| Crystal | Space group | System | Theory | Remark | Result |
|---|---|---|---|---|---|
| wurtzite GaN | P63mc | Ge on Ga's site next to Li on Ga's site, charge 0, spin 1/2, about Cs symmetry, nucleus: Ge with 4 N at 1.83 to 1.89 Å, part of the defect, 5.12 Å from the atom with the most spin | r²SCAN on HSE06 geometries | the isotropic part lacks core polarization | isotropic component of the germanium-73 hyperfine tensor 0.13 MHz; uniaxial part (A∥ − A_iso)/2 of the Ge-73 hyperfine tensor -0.09 MHz |
| single Ta atom adsorbed on Rh(111) | - | - | RPBE | the same calculation in r2SCAN+rVV10 missed its lab check on metal adatoms | Eb of the adatom relative to the free atom (negative = bound) -7.262 eV |
| one nitrogen atom on free-standing monolayer hexagonal BN with a 21.8° tilt boundary made of pentagons and heptagons, with B–B bonds | - | the relaxed defect's two sides differ, and one is called the upper, at the transition state for passing through | HSE06-D3(BJ) on r²SCAN+rVV10 geometries | bonds of the sheet break open; changing places with one of the sheet's atoms may be far easier | total spin moment Ms 1 Bohr magnetons |
| monoclinic HfO2 | P21/c | Tc on Hf's site, charge +2, spin 1/2, about C1 symmetry, nucleus: O with 1 Tc at 2.00 Å and 3 Hf at 2.22 to 2.38 Å, 2.0 Å from the atom with the most spin | hybrid DFT (HSE06) | - | a_iso(¹⁷O) -2.09 MHz; A_dip(¹⁷O) (A∥ = A_iso + 2A_dip) -9.61 MHz; ¹⁷O nuclear quadrupole coupling e²Qq/h -5.51 MHz; η 0.27; atomic spin population (Voronoi partitioning) 0.038 electrons; p-orbital spin population in the atom's PAW sphere 0.023 electrons |
| post-reactive complex in the gas-phase abstraction reaction of O atoms with IrH(CO)4 to give Ir(CO)4 and OH | - | triplet | ωB97M-V//ωB97X-D3(BJ) | not checked against measurements; strong spin-orbit coupling is left out | enthalpy change from the free reactants at 298 K -128.2 kJ mol⁻¹ |
| coherent periodic TiO2/GeO2 multilayer in the anatase structure with (001)-oriented layers | - | 5 and 1 cation planes in turn, stress-free, space group I-4m2 | r²SCAN+rVV10 | not checked against measurements | effective coordination number of Ge 6; max. Ge displacement from ideal site 0.00 angstrom; max. O displacement from ideal site 0.11 angstrom |
| unpassivated β-Si3N4 (10-10) surface | - | etch step *NH + HCl(g) → Cl (on 1 Si) + *NH-H (HCl splitting its H-Cl bond; once the site has reacted with 1 HCl), 1.32 nm² cell | r²SCAN+rVV10 | - | energy of the highest occupied state of the initial slab, referenced to vacuum -5.24 eV; slab conduction band minimum (CBM) including surface states, relative to vacuum, before reaction -3.17 eV |
| polar orthorhombic Hf0.5Zr0.5O2 (space group Pca2_1) with 12.5% of the cations replaced by Gd and 6.25% of the anions replaced by F | - | stress-free, one quasi-random Hf14Zr14Gd4O60F4 cell, uniform polarization reversal with oxygen crossing the cation planes, through Pbcm | DFT (LDA) | the same calculation in r2SCAN+rVV10 missed its lab check; real films switch at far lower fields | intrinsic coercive field from the maximum slope of the switching path, forward 16.7 MV/cm; Ec (intrinsic, max. path slope, backward) 15.6 MV/cm |
| bilayer of α-In2Se3-type Al2Se3 (fourfold side up) on α-In2Se3-type Al2Se3 (fourfold side down) sliding from AbBcA BcAaB to AbBcA CaBbC stacking | - | sites lettered from the bottom, anions in capitals | optB86b-vdW | not checked against measurements | cell parameter a (kept at the isolated-layer value) 3.761 angstrom |
| amorphous In-Ga-Zn oxide (In:Ga:Zn = 2:3:1) | - | Zn atom (bonded to 4 O; 3.83 Å from the defect) at an O vacancy holding one H (charge +1; as H on metal; the missing O was bonded to 1 In and 2 Ga; nearest metals Ga at 1.8 Å, In at 1.9 Å, Ga at 2.8 Å, Ga at 3.3 Å and Ga at 3.4 Å) | HSE06 on r²SCAN geometries | such values missed their lab check; a learned potential made the glass | C_Q(⁶⁷Zn) 21.7 MHz |
| hydroxylated monoclinic ZrO2(-111), with 4.5 bridging OH per nm² | - | reaction O-H* + Ta(NMe2)5 → O-Ta(NMe2)4* + HNMe2 (first ligand exchange), 1.33 nm² cell | r²SCAN+rVV10 | includes a rearrangement of the surface | ZPE correction to E_ads (before reaction) -0.03 eV |
| amorphous SiO2 between TaN(001) electrodes with 4.0 more O per nm² | - | Si atom (bonded to 3 O at 1.63 to 1.65 Å and 1 Si at 2.41 Å; 1.5 Å from the defect's centre; 3.0 Å into the amorphous SiO2 from the electrode's outer plane) at an O vacancy (3.9 Å into the amorphous SiO2 from the electrode's outer plane) in a stack | LAK ΔSCF on r²SCAN geometries | atoms' shifts narrowly missed their lab check; one small model of the interface; the shift's zero is unsure by a few tenths of an eV; the frozen core made Si's shifts 12% too large in test molecules | Si 2p CLS vs. the mean BE 3–5.5 Å from the metal in defect-free a-SiO2 -1.07 eV |
| a perfect crystal of fcc Ir | - | pulled normal to (112) at 0 K with the lateral lattice held and no shear, in its smallest cell, which allows no slip, tension positive | DFT (PBEsol) | - | normal stress under 18% tensile strain 52.9 GPa; normal stress under 18.75% tensile strain 52.8 GPa; normal stress under 19.5% tensile strain 52.7 GPa; normal stress under 21% tensile strain 52.2 GPa; normal stress under 24% tensile strain 50.6 GPa; normal stress under 27% tensile strain 48.7 GPa |
| gaseous SiFBr2 | - | name: dibromofluorosilyl radical | binary-encounter-Bethe (BEB) theory on G0W0 levels//ωB97X-D3(BJ) | not checked against measurements | total ionization cross section at an incident electron energy of 10 eV 0.0569 Å²; total ionization cross section at an incident electron energy of 12 eV 0.413 Å²; total ionization cross section at an incident electron energy of 15 eV 2.15 Å²; total ionization cross section at an incident electron energy of 20 eV 5.02 Å²; total ionization cross section at an incident electron energy of 30 eV 8.79 Å²; total ionization cross section at an incident electron energy of 50 eV 11.6 Å² |
| non-crystalline Ga-Zn oxide of metal composition Ga:Zn = 1:5 | - | Zn atom (bonded to 4 O; 3.16 Å from the defect) at interstitial H (charge -1; as H on metal; nearest metals Zn at 1.6 Å, Zn at 1.6 Å, Zn at 2.8 Å, Zn at 2.9 Å and Zn at 3.2 Å) | HSE06 on r²SCAN geometries | such values missed their lab check; a learned potential made the glass; usually not the lowest form at this charge; includes a lasting rearrangement of the glass; the sign means little, as η is near 1 | C_Q(⁶⁷Zn) -15.6 MHz |
| single Sn adatom on bare C54-TiSi2(001) | - | unreacted with the surface | DFT (PBEsol) | the same calculation in r2SCAN+rVV10 missed its lab check; the program warned about an electronic state; the thin slab distorts; the surface is metastable, as it has a lower form | Eb = E_slab + E_atom − E_slab+atom 4.20 eV |
| interstitial O near the SiO2 interfaces with the +c and −c polar faces of 4H-SiC (interface model 3) | - | 1.0 Å into the amorphous SiO2 from interface 1, the Si face, (0001), of 4H-SiC against SiO2, bonded to 2 Si at charge 0, bonded to 2 Si at charge -2 | HISS | one site in one model; a metastable level in HSE06; its rebonding leaves an atom further out short of a bond; the defect moves or rebonds away from this site; the same calculation in HSE06 missed its lab check | E(-1/-2) − EV in terms of the 4H-SiC valence band edge 3.55 eV |
| H-terminated Si(110) (one H per top Si atom) with 7.2 H per nm² replaced by I | - | removal of one surface atom as SiI4(g), 1.25 nm² cell | HSE06//r²SCAN+rVV10 | not checked against measurements; a rebuilt layer, which a real surface needn't reach; an upper bound | minimum removal energy over the sites sampled, any ligands coming from the surface 4.08 eV |
| the reaction Al(CH3)3Cl* → Al(CH3)3* + Cl* on Al/Cu-terminated θ-CuAl2(101) | - | - | harmonic transition-state theory on rev-vdW-DF2 | this method missed its lab check on barriers; only an estimate, as no saddle converged | log10 of the rate constant of the forward reaction in s⁻¹ at 200 °C 11.7; log10 of the rate constant of the forward reaction in s⁻¹ at 300 °C 12.0; log10 of the rate constant of the forward reaction in s⁻¹ at 400 °C 12.2; log10 of the backward rate constant in site⁻¹ s⁻¹ at 300 °C and unit coverages 9.9 |
| wurtzite AlN | - | Al_N, net spin 3 μB at charge +1 and 2 μB at charge 0 | HISS + one-dimensional multiphonon theory with HSE06 coupling | the carrier changes its orbital on the way; from an extrapolated curve; other routes probably dominate; such values missed their lab check badly, and real capture can be far faster | direct multiphonon electron capture cross-section at room temperature, charge state +1 1e-20 cm² |
| decomposition of Si2Cl6* to SiCl2SiCl3* + Cl* over silicon-terminated CoSi2(111) with preadsorbed cobalt (5.4 atoms/nm²) | - | 1.12 nm² cell | harmonic transition-state theory on RPBE//rev-vdW-DF2 | the saddle is mainly another motion than the bond's breaking; may be too fast, as any rise to the separated fragments isn't counted | log10 of the reactive sticking coefficient at 300 °C -10.7 |
| α-quartz SiO2 | - | Hf_Si-F_i, net spin 0 μB at charge +1 and 1 μB at charge 0, in a metastable form at charge +1 | HISS | the same atoms are lower as another defect; a lower electronic state was found; one vibration describes it poorly; from an extrapolated curve; such barriers missed their lab check, and real ones can be far lower | ΔEb for electron capture, q = +1 (classical, from potential energy curves along the configuration coordinate) 0.46 eV |
| rhombohedral LaAlO3 | R-3c | N_O-Vac_Al, charge +1, C1 symmetry | PBEsol at r²SCAN's lattice | - | interatomic distance d_N–O from the defect N, averaged over 2 adjacent O atoms 1.357 angstrom |
| W-site V in amorphous Ru46W28N26 | - | mean over sites | RPBE on r²SCAN geometries | not checked against measurements; a learned potential made the glass; only 2 sites gave a value; sites were chosen for an easy hop of the host's atom | vacancy binding energy, Eb, with a neighbouring W vacancy (positive if attractive) -0.03 eV; barrier to jump into a neighbouring W vacancy 0.76 eV; activation energy of the vacancy hop relative to that of W itself (difference in barriers minus vacancy binding) -0.51 eV |
| N-decorated O vacancy near the SiO2/Si(001) interface in model 3 | - | 0.4 Å into the amorphous SiO2 from interface 1 | hybrid DFT (HSE06) | one site in one model; shallow levels aren't counted; the defect moves or rebonds away from this site; its rebonding leaves an atom further out short of a bond | stable charge state at the Si VBM 1 e; thermodynamically stable charge state for EF at the Si CBM 0.00 e |
| initially clean, unterminated 4H-SiC(11-20) after adsorbing 0.9 nm⁻² of O | - | removal of one surface atom as SiO(g), 1.07 nm² cell | r²SCAN+rVV10 | not checked against measurements; a rebuilt layer, which a real surface needn't reach; an upper bound; this coverage is unstable against its neighbours, or a lower structure was missed | minimum removal energy over the sites sampled, any ligands coming from the surface 5.25 eV |
| O-site N near the a-Al2O3/a-InGa3Zn2O8 interface | - | 1.1 Å into the amorphous InGa3Zn2O8 from interface 1, at a site bonded to 2 Ga + 1 In | HISS | one site in one model; a metastable level in HSE06; the glass itself may hold the carrier; includes a wider rearrangement of the stack; not converged with the cell's size; the same calculation in HSE06 missed its lab check | +2/+1 trap level above the valence band edge of amorphous InGa3Zn2O8 3.10 eV |
| monoclinic InAl7N8 | Cm | Pd_i, an ordered alloy | DD-RSH-CAM | a lower state may be missing; less sure for a partly filled d or f shell; this method missed its lab check | transition level ε(3+/2+) measured from the VBM 0.47 eV; transition level ε(3+/2+) measured down from the CBM 4.75 eV; transition level ε(2+/+) measured from the VBM 1.63 eV; transition level ε(2+/+) measured down from the CBM 3.58 eV; transition level ε(+/0) measured from the VBM 2.12 eV; transition level ε(+/0) measured down from the CBM 3.10 eV |
| amorphous In-Zn oxide (In:Zn = 1:2) | - | H atom (neighbours Zn at 1.64 Å (which has 3 O), Zn at 1.73 Å (3 O); nearest O at 2.56 and 2.69 Å) at an O vacancy with one H 3.9 Å away (charge -1; as H on metal; the missing O was bonded to 1 In and 3 Zn; the metals nearest to the vacant site are In at 1.7 Å, Zn at 1.8 Å, In at 2.4 Å, In at 2.5 Å and Zn at 3.2 Å) | LAK on r²SCAN geometries | such values missed their lab check, which had only other elements; a learned potential made the glass; it may ionize in a larger cell; metals trap two of the electrons, and in HSE06 such forms are almost never as stable as charge +1; includes a lasting rearrangement of the glass; the sign means little, as η is near 1 | ²H NMR quadrupolar coupling parameter C_Q 0.045 MHz; quadrupole asymmetry parameter η 0.92 |
| bare Cu(100) surface | - | ordered monolayer of the carboxylic acid C12H22O2 (R-COOH → RCOO* + ½ H2, R = undec-10-enyl), 5.26 molecules per nm², 2 per cell | optB88-vdW on rev-vdW-DF2 geometries | this kind of calculation missed its lab check; such changes were mostly too negative; noisy by about 0.05 eV | work function change upon coating -0.56 eV |
| one F atom replacing one O atom in amorphous Ga-Zn oxide (Ga:Zn atomic ratio 1:2) | - | at an O site originally bonded to Ga at 1.82 Å, Zn at 1.92 Å, Zn at 1.99 Å | DFT (r2SCAN) | a learned potential made the glass; not checked against measurements; one site in one model | Fermi level, counted upwards from the conduction band minimum, at which the ion takes two electrons and parts into a neutral O vacancy and a distant ion (charge +1) 0.52 eV |
| bare β-Ga2O3(010) | - | ordered monolayer of the carboxylic acid C5H10O2 (R-COOH → RCOO* + H*, R = butyl, H* on a surface anion), 1.46 molecules per nm², 1 per cell | rev-vdW-DF2 | - | number of tail bonds in the gauche conformation 0 per cell; mean number of adsorbate–substrate bonds 2 per molecule; mean bond length between adsorbate O and surface Ga 1.94 angstrom |